DFT results

| crystal | symmetry | case | method | remark | result |
|---|---|---|---|---|---|
| HfO2 | P42/nmc | Se on O's site | DD-RSH-CAM | this charge state isn't settled | shortest Se–O bond length, q = +6 1.70 angstrom; off-center displacement of Se (charge state +6) 1.60 angstrom; shortest Se–O bond length, q = +2 1.82 angstrom; off-center displacement of Se (charge state +2) 0.44 angstrom; shortest Se–Hf bond length, q = 0 2.48 angstrom; off-center displacement of Se (charge state 0) 0.38 angstrom |
| Si₂Ge≡Ge• centre near the SiO2/relaxed Si0.5Ge0.5(001) interface | - | 1.4 Å into the Si0.5Ge0.5 from interface 1, total charge 0, reaction: Ge-Cl + H2O → Ge-OH + HCl | r²SCAN + harmonic transition-state theory | one path at one site in one model; an end point may not be fully relaxed; more than one step, with one saddle converged; only H's modes are counted; no tunnelling; not checked against measurements | forward H/D kinetic isotope effect at 125 °C 3.0; forward H/D kinetic isotope effect at 400 °C 2.1 |